r2SCAN on HSE06 geometries gives Cu replacing In (Cu(In)) in bixbyite indium oxide (charge 0, spin 1, on the In site with 6 O at a mean 2.18 Å, about S6 symmetry, nucleus: In with 6 O at 2.13 to 2.22 Å, 3.3 Å from the atom with the most spin, mean of 6 alike) (remark: the isotropic part lacks core polarization) an A_iso(¹¹⁵In) of -33.6 MHz and an axial hyperfine parameter b for indium-115 (with A∥ = a + 2b) of 0.21 MHz. r2SCAN on HSE06 geometries predicts that N on O's site in InGaZnO4 (space group P2/m) (Ga and Zn ordered in rows, charge +1, spin 1, on the O site with 2 Ga and 2 Zn at a mean 1.99 Å, about Cs symmetry, nucleus: In with 6 O at 2.15 to 2.25 Å, 3.12 Å from the atom with the most spin) (remark: this charge is never the stable one; the isotropic part lacks core polarization) has an A_iso(¹¹⁵In) of -25.9 MHz and an axial hyperfine parameter b for indium-115 (with A∥ = a + 2b) of -0.18 MHz.